Formula & Space group & Case & Functional & Remark & Result \\
\hline
Re & No. 194 & N interstitial at the (0001) I2 stacking fault & r2SCAN & not checked against measurements & segregation energy (on the lowest site in the fault, negative if bound) -0.120 eV \\
Si & Fd-3m & O on Si's site at the coherent twin boundary on (111), charge 0 & HSE06 on r2SCAN geometries & not checked against measurements & segregation energy (on the site nearest the fault plane, negative if bound) 0.001 eV; segregation energy (on the lowest site near the fault, negative if bound) -0.031 eV \\
Ag & No. 225 & Os substituting for Ag at an intrinsic stacking fault (ISF) on (111) & PBEsol on r2SCAN geometries & not checked against measurements; this method finds another magnetic state & segregation energy (on the site nearest the fault plane, negative if bound) 0.081 eV; segregation energy (on the lowest site near the fault, negative if bound) -0.001 eV \\
one zirconium atom incorporated on the iridium sublattice of IrSi at 0.6 Å below the silicon-terminated (011) face & - & indexed with b < a < c, Zr off-site after relaxation & r2SCAN+rVV10 on rescaled rev-vdW-DF2 geometries & the same calculation in rev-vdW-DF2 missed its lab check on pure metals; reference state: a whole plane shifted sideways, so it may depend on the slab's size & segregation energy (from the like site 3.5 Å deep, negative if this site is favored) -0.28 eV \\
Au & Fm-3m & Co on Au's site at the top of the slip by 1/6[11-2] on (111) & RPBE on r2SCAN geometries & not checked against measurements & segregation energy (on the site nearest the fault plane, negative if bound) 0.056 eV; segregation energy (on the lowest site near the fault, negative if bound) 0.002 eV \\
C & No. 227 & In substituting for C at an intrinsic stacking fault (ISF) on (111), defect charge 0, associated charge carrier included, high-doping limit & HSE06 on r2SCAN geometries & not checked against measurements & segregation energy (on the site nearest the fault plane, negative if bound) -0.841 eV \\
AsIn & No. 216 & Cu interstitial at the (111) CTB, rotational twin, charge state +1 & HSE06 on r2SCAN geometries & not checked against measurements & segregation energy (on the lowest site in the fault, negative if bound, from the side of the polar fault on which the guest's energy is lower) 0.001 eV \\
Hf & P63/mmc & Se on Hf's site at the I2 stacking fault on (0001) & r2SCAN & not checked against measurements; a lower structure may be missing & segregation energy (on the site nearest the fault plane, negative if bound) -0.576 eV \\
NZr & No. 225 & substitutional Al on the Zr site at the coherent (111) twin boundary with the mirror plane on the cation layer & PBEsol on r2SCAN geometries & not checked against measurements & segregation energy (on the site nearest the fault plane, negative if bound) 1.313 eV; segregation energy (on the lowest site near the fault, negative if bound) -0.110 eV \\
Ta substituting for one Ti atom 2.2 Å below the (100) surface of TiN & - & - & RPBE on rescaled rev-vdW-DF2 geometries & the same calculation in rev-vdW-DF2 missed its lab check on pure metals; reference state: run without spin, though it may be magnetic & segregation energy (from the like site 4.2 Å deep, negative if this site is favored) 0.08 eV \\
AsGa & No. 216 & O substituting for As at the (111) coherent twin boundary, rotational twin, charge state +1 & PBEsol on rescaled r2SCAN geometries (VASP) & not checked against measurements; uncertain by about 0.005 eV from the potential step across the fault & segregation energy (on the site nearest the fault plane, negative if bound, from the side of the polar fault on which the guest's energy is lower) -0.057 eV \\
AlNi & No. 221 & substitutional V on the Al sublattice at an anti-phase boundary on (112), displacement vector 1/2[11-1] & PBEsol on r2SCAN geometries & not checked against measurements; the guest's magnetic state differs between sites; this method finds another magnetic state & segregation energy (on the site nearest the fault plane, negative if bound) -0.288 eV \\